Simulation summary

With r2SCAN+rVV10, we obtain for the band of the antisymmetric Hf-N stretch of N bonded to two C and Hf (mixed with the rock of CH3 bonded to N; symmetric N-C stretch of CH3 bonded to N; one mode per cell) at the reacting site after the step Mg-O-H* + Hf(NMe2)4 → Mg-O-Hf(NMe2)3* + HNMe2 (earlier: MgCp2 binds at O-H and loses Cp as CpH, then H2O replaces the grafted group's Cp with OH, releasing CpH) on α-cristobalite SiO2(101) with 4.9 single silanols per nm² (1.6 nm² cell) (remark: the product may have lower forms) a mean bond distance of the stretching bonds of 2.026 Å, a Cartesian force constant of the bonded pair projected onto the bond axis of 19.6 eV/Å² and a portion of the band attributable to the stated motion of 49 %.